Sc4TiAl5 (P4/mmm) was studied in r²SCAN, where its Bader volume averaged over Sc sites equals 12.6 Å3, its Bader volume averaged over Ti sites equals 13.6 Å3 and its Bader volume averaged over Al sites equals 24.3 Å3.

Within r²SCAN, AgMo6Se8 (R-3) is found to have a Bader volume averaged over Ag sites of 21.7 Å3, a Bader volume averaged over Mo sites of 14.0 Å3 and a Bader volume averaged over Se sites of 26.1 Å3.

Within r²SCAN, NASICON-type PbTi4(PO4)6 is found to have a Bader volume averaged over Pb sites of 22.2 Å3, a Bader volume averaged over Ti sites of 6.8 Å3, a Bader volume averaged over P sites of 2.7 Å3 and a Bader volume averaged over O sites of 15.5 Å3.

Within r²SCAN, Mg7Ga3 (C2/m) is found to have a Bader volume averaged over Mg sites of 8.9 Å3 and a Bader volume averaged over Ga sites of 45.8 Å3.

Within r²SCAN+rVV10, C24H18N4O6PdS2 (P-1) is found to have a Bader volume averaged over N sites of 12.0 Å3, a Bader volume averaged over H sites of 6.3 Å3, a Bader volume averaged over Pd sites of 19.4 Å3, a Bader volume averaged over C sites of 10.6 Å3, a Bader volume averaged over O sites of 19.4 Å3 and a Bader volume averaged over S sites of 5.7 Å3.

Ba2InMoO6 (I4/mmm) was studied in r²SCAN+U, where its Bader volume averaged over Ba sites equals 21.9 Å3, its Bader volume averaged over In sites equals 11.0 Å3, its Bader volume averaged over Mo sites equals 9.2 Å3 and its Bader volume averaged over O sites equals 12.9 Å3.

Sc5SiS5 (C2/m) was studied in r²SCAN, where its Bader volume averaged over Sc sites equals 10.6 Å3, its Bader volume averaged over Si sites equals 28.1 Å3 and its Bader volume averaged over S sites equals 27.3 Å3.

NdAu2Ge2 (I4/mmm) was studied in r²SCAN, where its Bader volume averaged over Nd sites equals 20.8 Å3, its Bader volume averaged over Au sites equals 22.3 Å3 and its Bader volume averaged over Ge sites equals 18.2 Å3.

Cs2Au2SnS4 (Fddd) was studied in r²SCAN+rVV10, where its Bader volume averaged over Cs sites equals 36.8 Å3, its Bader volume averaged over Au sites equals 28.2 Å3, its Bader volume averaged over Sn sites equals 17.4 Å3 and its Bader volume averaged over S sites equals 29.7 Å3.

EuZn2P2 (P-3m1) was studied in r²SCAN, where its Bader volume averaged over Eu sites equals 19.3 Å3, its Bader volume averaged over Zn sites equals 14.1 Å3 and its Bader volume averaged over P sites equals 25.4 Å3.

La6Ag5Ga (Immm) was studied in r²SCAN, where its Bader volume averaged over La sites equals 25.0 Å3, its Bader volume averaged over Ag sites equals 30.3 Å3 and its Bader volume averaged over Ga sites equals 30.6 Å3.

SrMg3Al8 (P3m1) was studied in r²SCAN, where its Bader volume averaged over Sr sites equals 18.3 Å3, its Bader volume averaged over Mg sites equals 7.7 Å3 and its Bader volume averaged over Al sites equals 24.5 Å3.

Within r²SCAN, Cu4SnSb (F-43m) is found to have a Bader volume averaged over Cu sites of 13.0 Å3, a Bader volume averaged over Sn sites of 19.8 Å3 and a Bader volume averaged over Sb sites of 21.8 Å3.

ErRuSi (Pnma) was studied in r²SCAN, where its Bader volume averaged over Er sites equals 15.0 Å3, its Bader volume averaged over Ru sites equals 20.8 Å3 and its Bader volume averaged over Si sites equals 16.4 Å3.

Within r²SCAN, Ca2Mg5Zn4 (Immm) is found to have a Bader volume averaged over Ca sites of 15.7 Å3, a Bader volume averaged over Mg sites of 12.8 Å3 and a Bader volume averaged over Zn sites of 35.6 Å3.

La2ScAl2 (P4/mbm) was studied in r²SCAN, where its Bader volume averaged over La sites equals 27.4 Å3, its Bader volume averaged over Sc sites equals 22.2 Å3 and its Bader volume averaged over Al sites equals 33.2 Å3.

Within r²SCAN, BiGeSbO6 (P-31c) is found to have a Bader volume averaged over Bi sites of 17.9 Å3, a Bader volume averaged over Ge sites of 6.1 Å3, a Bader volume averaged over Sb sites of 9.0 Å3 and a Bader volume averaged over O sites of 13.6 Å3.

Cs2YScTe4 (P2/m) was studied in r²SCAN+rVV10, where its Bader volume averaged over Cs sites equals 39.1 Å3, its Bader volume averaged over Y sites equals 16.5 Å3, its Bader volume averaged over Sc sites equals 12.4 Å3 and its Bader volume averaged over Te sites equals 47.6 Å3.

CaYZnAl (F-43m) was studied in r²SCAN, where its Bader volume averaged over Ca sites equals 14.3 Å3, its Bader volume averaged over Y sites equals 18.9 Å3, its Bader volume averaged over Zn sites equals 28.2 Å3 and its Bader volume averaged over Al sites equals 34.6 Å3.

Within r²SCAN+U, Rb3Cu2ZnF9 (C2) is found to have a Bader volume averaged over Rb sites of 21.6 Å3, a Bader volume averaged over Cu sites of 9.0 Å3, a Bader volume averaged over Zn sites of 8.6 Å3 and a Bader volume averaged over F sites of 13.1 Å3.

La2ScTe2S2 (I4/mmm) was studied in r²SCAN+rVV10, where its Bader volume averaged over La sites equals 23.2 Å3, its Bader volume averaged over Sc sites equals 9.8 Å3, its Bader volume averaged over Te sites equals 42.6 Å3 and its Bader volume averaged over S sites equals 24.3 Å3.

Within r²SCAN, Mg5IrAu2 (Pbam) is found to have a Bader volume averaged over Mg sites of 6.0 Å3, a Bader volume averaged over Ir sites of 39.2 Å3 and a Bader volume averaged over Au sites of 34.8 Å3.

Within r²SCAN+rVV10, SrAu2Bi (Fm-3m) is found to have a Bader volume averaged over Sr sites of 17.2 Å3, a Bader volume averaged over Au sites of 26.8 Å3 and a Bader volume averaged over Bi sites of 26.8 Å3.

CsTl2LaF6 (R3) was studied in r²SCAN, where its Bader volume averaged over Cs sites equals 37.0 Å3, its Bader volume averaged over Tl sites equals 33.1 Å3, its Bader volume averaged over La sites equals 20.3 Å3 and its Bader volume averaged over F sites equals 18.2 Å3.

Within r²SCAN, Ba4Pd2Au (I-42d) is found to have a Bader volume averaged over Ba sites of 30.3 Å3, a Bader volume averaged over Pd sites of 39.9 Å3 and a Bader volume averaged over Au sites of 41.4 Å3.

Within r²SCAN+rVV10, ordered RaSe0.25S0.75 (Cmmm) is found to have a Bader volume averaged over Ra sites of 32.7 Å3, a Bader volume averaged over Se sites of 43.5 Å3 and a Bader volume averaged over S sites of 39.5 Å3.

PdPt2Ag6 (C2/m) was studied in r²SCAN, where its Bader volume averaged over Pd sites equals 17.3 Å3, its Bader volume averaged over Pt sites equals 18.4 Å3 and its Bader volume averaged over Ag sites equals 15.9 Å3.

TiNiAl (P-62m) was studied in r²SCAN, where its Bader volume averaged over Ti sites equals 10.5 Å3, its Bader volume averaged over Ni sites equals 22.3 Å3 and its Bader volume averaged over Al sites equals 8.8 Å3.

Within r²SCAN, Y5Ru2O12 (C2/m) is found to have a Bader volume averaged over Y sites of 12.5 Å3, a Bader volume averaged over Ru sites of 9.9 Å3 and a Bader volume averaged over O sites of 13.7 Å3.

Within r²SCAN, MnPt9Cu2 (P4/mmm) is found to have a Bader volume averaged over Mn sites of 9.4 Å3, a Bader volume averaged over Pt sites of 16.2 Å3 and a Bader volume averaged over Cu sites of 9.9 Å3.

Within r²SCAN, Mo2Al13 (P-1) is found to have a Bader volume averaged over Mo sites of 26.9 Å3 and a Bader volume averaged over Al sites of 14.2 Å3.

Zr4AlC3 (P63/mmc) was studied in r²SCAN, where its Bader volume averaged over Zr sites equals 13.0 Å3, its Bader volume averaged over Al sites equals 26.3 Å3 and its Bader volume averaged over C sites equals 14.7 Å3.